Simulation summary

We ran DFT (r2SCAN) on Ca3SbH(BH4)2 (space group P21) (NM calculation) and found that its density is 2.28 g/cm^3 and its E_coh is 3.36 eV/atom.
We ran DFT (PBEsol) on CoZnSn2 (space group P-3m1) and found that its density is 8.17 g/cm^3 and its N(EF) is 0.54 per eV per atom.
We ran DFT (r2SCAN) on ScAc3O6 (space group R3) and found that its density is 8.07 g/cm^3, its energy above the convex hull of competing phases is 135 meV/atom and its E_coh is 6.74 eV/atom.
When Cs2ScGaBr6 (space group Fm-3m) is calculated with r2SCAN+rVV10, the density is 4.10 g/cm^3, the energy above the convex hull of competing phases is 56 meV/atom and the E_coh is 3.52 eV/atom.
We ran DFT (r2SCAN) on CaCdB8O14 (space group Pm) and found that its density is 3.97 g/cm^3, its energy above the convex hull of competing phases is 23 meV/atom and its E_coh is 6.44 eV/atom.
When NaMgSn (space group P63/mmc) is calculated with r2SCAN+rVV10, the density is 3.73 g/cm^3, the energy above the convex hull of competing phases is 63 meV/atom, the E_coh is 2.35 eV/atom and the N(EF) is 0.38 per eV per atom.
We ran DFT (r2SCAN) on Lu3(BO3)(CO3)3 (space group R-3c) and found that its density is 5.40 g/cm^3, its energy above the convex hull of competing phases is 31 meV/atom and its E_coh is 6.60 eV/atom.
We ran optB86b-vdW on CuAuCl2 (space group C2/c) and found that its density is 6.09 g/cm^3 and its energy above the convex hull of competing phases is 98 meV/atom.
When Na3HO (space group P63mc) is calculated with rev-vdW-DF2, the density is 1.79 g/cm^3.
We ran r2SCAN+rVV10 on BaSr3H4I4 (space group Pmm2) and found that its density is 4.80 g/cm^3, its energy above the convex hull of competing phases is 8 meV/atom and its E_coh is 3.33 eV/atom.
We ran DFT (r2SCAN) on Yb2Ge (space group Fm-3m) and found that its density is 8.08 g/cm^3, its energy above the convex hull of competing phases is 45 meV/atom, its E_coh is 3.32 eV/atom and its N(EF) is 1.68 per eV per atom.
We ran DFT (r2SCAN) on SrNi3Cd5 (space group I4mm) and found that its density is 7.86 g/cm^3, its E_coh is 2.38 eV/atom and its N(EF) is 0.613 per eV per atom.
When Sr2CaCl6 (space group P-62m) is calculated with DFT (r2SCAN), the density is 3.24 g/cm^3, the energy above the convex hull of competing phases is 28 meV/atom and the E_coh is 4.28 eV/atom.
When GaCr3O4(OH)4 (space group R3m) is calculated with r2SCAN+rVV10, the density is 4.31 g/cm^3, the energy above the convex hull of competing phases is 25 meV/atom and the E_coh is 4.81 eV/atom.
When SmLu (space group Fd-3m) is calculated with DFT (r2SCAN), the density is 8.64 g/cm^3 and the N(EF) is 1.57 per eV per atom.
We ran DFT (r2SCAN) on SiS2 (space group R3) and found that its density is 2.07 g/cm^3, its energy above the convex hull of competing phases is 37 meV/atom and its E_coh is 4.25 eV/atom. When SiS2 (Ibam) is measured, the cohesive energy is 4.21 eV per atom (heats of formation). When SiS2 (orthorhombic, Ibam) is measured, the density is 2.04 g/cm³.